Within DFT-PBEsol, A15 Mo3Al (Pm-3n) is found to have an electronic DOS in a window of about ±0.2 eV centered on the Fermi energy of 0.424 states/eV per atom.
Within LDA (VWN), δ-Ni2Al3 (P-3m1) (+3% axial strain along [0001] at fixed cross-section) is found to have an electronic DOS in a window of about ±0.2 eV centered on the Fermi energy of 0.266 states/eV per atom.
rock-salt cadmium(II) oxide (uniaxially strained by +2.4% along [111]) was studied in DFT-PBE, where its electronic DOS in a window of about ±0.2 eV centered on the Fermi energy equals 0.041 states/eV per atom.
Within DFT-PBE, MAX-phase AlTi2N ((0001) in-plane biaxial strain of -1.2%) is found to have an electronic DOS in a window of about ±0.2 eV centered on the Fermi energy of 0.452 states/eV per atom.